NaLi2NpO4 (I-4m2) by r²SCAN+U => mean Bader basin volume (Na) 7.0 Å³, mean Bader basin volume (Li) 3.4 Å³, mean Bader basin volume (Np) 15.3 Å³, mean Bader basin volume (O) 15.6 Å³